Q: What does r2SCAN give for wurtzite AlN doped with 29.2% Sc on the cation sites (0 GPa, Al34Sc14N48 quasirandom supercell, single configuration) (remark: the same calculation in r2SCAN+rVV10 missed its lab check)?
A: The piezoelectric coupling coefficient k_t^2 is 16.2 %.

Task: estimate the HSE06 result for a W substitutional on Ga (WGa) in wurtzite gallium mononitride.
Answer: emission linewidth at 300 K for electron capture by the +3 charge state 0.56 eV

Task: estimate the RPBE//rev-vdW-DF2 result for Si(CH3)3(N(C(CH3)(NCH3))(CH3))* on Cu(111) (remark: the same calculation in rev-vdW-DF2 missed its lab check).
Answer: E_ads (negative if bound) 0.63 eV and formation energy relative to CH4(g), NH3(g), SiH4(g) and H2(g) 7.04 eV

Q: What does r2SCAN+rVV10 give for Rh_6/1T-SnS2 (monolayer) (putative global minimum, unreacted with the surface) (remark: this method missed its lab check; a larger cell may hold a lower, longer shape; rests on an intact structure that is metastable against reacting with the surface)?
A: The average adatom–adatom binding energy per atom of the cluster, isolated-adatom reference (positive = attractive) is -0.24 eV, the energy per atom relative to the bulk metal is 1.38 eV, the average binding energy per atom of the supported cluster, free-atom reference (positive = bound) is 4.40 eV, the energy cost of dividing into two surface-bound clusters with 4 and 2 atoms is 1.55 eV and the energy cost of dividing into two surface-bound clusters with 3 and 3 atoms is 1.60 eV.

Q: What does r2SCAN+rVV10 give for one Ar atom in amorphous SiO2 of ordinary density, built by bond switching (at one cell's lowest site, centred 3.2 Å from the nearest atom of the undisturbed glass, closest contact Ar to O 3.22 Å) (remark: not checked against measurements; the glass is a bond-switching model)?
A: The ΔE_sol (free gas → dissolved state, negative if exothermic) is -0.25 eV and the ZPE term in the dissolution energy is 0.01 eV.

Q: What does r2SCAN + Landauer transport give for the fcc Ir bicrystal boundary of Σ3 asymmetric tilt type, (110)∥(114), tilt axis [1-10] (remark: this method missed its lab check; may not be converged)?
A: The areal resistance is 0.379 fΩ m², the average probability that an electron coming from the (110) grain is reflected is 43.0 %, the average probability that an electron coming from the (114) grain is reflected is 43.9 % and the areal Landauer conductance is 1.148 ×10¹⁵ S/m².

Q: What does ωB97X-D3(BJ) give for vapor-phase H2 addition to MoO2F2 producing MoH(O)(OH)F2?
A: The S(TS) − S(separated reactants) at 298 K and 1 bar on the singlet spin surface is -112.1 J/(mol K) and the ΔZPE‡ (singlet, relative to separated reactants) is 11.1 kJ/mol.

Task: estimate the LDA result for rutile TiO2 ((001) film clamped to the lattice of RuO2, space group P42/mnm, the ideal rutile cell's axes a ≤ b, single domain at 0 K and fixed strain) (remark: the same calculation in r2SCAN+rVV10 missed its lab check; undoped rutile TiO2 comes out much too soft).
Answer: average static permittivity ⟨ε_s⟩ 164, out-of-plane static κ 206, a-axis static dielectric constant 143, static dielectric constant along b 143 and c-axis static dielectric constant 206